DFT results

We ran LDA on Ga2InN3 (I4/mmm) and found that its formation energy is -0.16 eV/atom.

We ran SevenNet-l3i5 (machine-learned potential) on SnPbSi4Ge6 (C222) and found that its volume is 24.7 Å³/atom.

We ran GFN1-xTB (tight binding) on GeSi3 (P-6m2) (+1.5% biaxial strain in the (11-20) plane) and found that its lowest optical phonon at the zone centre (negative if imaginary) is 62.29 cm⁻¹.

When In3GaAl2Sb6 (P-4m2) (+2% biaxial strain in the (001) plane) is calculated with MACE-MPA-0 (machine-learned potential), the volume is 33.3 Å³/atom.

We ran PBE on Ca4Nb2O9 (P-3m1) and found that its calculated smallest direct gap is 3.076 eV.

When Ti3MoS2Se6 (P3m1) is calculated with rev-vdW-DF2, the formation energy is -1.00 eV/atom.

When In4Sb3P (P-43m) is calculated with MACE-MPA-0 (machine-learned potential), the bulk modulus is 44 GPa.

We ran r2SCAN on Mg4OsN4 (P-43m) (remark: doubtful) and found that its magnetic moment is 0.22 μB/atom.